{"formula": "YGa3", "sg": "R-3m", "xc": "r2SCAN+D3(BJ)", "density of states within about 0.4 eV of the Fermi level [states/eV per atom]": 0.281}
{"formula": "fluorite-type CoSi2", "sg": "Fm-3m", "case": "Mo substituting for Co, 1 in 8", "xc": "HSEsol", "density of states within about 0.4 eV of the Fermi level [states/eV per atom]": 0.177}
{"formula": "In3Sn", "sg": "Pm-3m", "case": "neutral C interstitial, 32-atom cell", "xc": "HSE06", "remark": "doubtful", "density of states within about 0.4 eV of the Fermi level [states/eV per atom]": 0.424}
{"formula": "trigonal Hf1 S4 V1", "sg": "P-3m1, no. 164", "case": "neutral Hf_V, 36-atom supercell", "xc": "r2SCAN+D3(BJ)", "remark": "doubtful: the cells may differ in a second way, such as a distortion that only some of them made, so their differences needn't come from the stated change", "density of states within about 0.4 eV of the Fermi level [states/eV per atom]": 0.322, "net spin moment of the cell [μB]": 5.019, "largest spin moment on one atom [μB]": 1.400}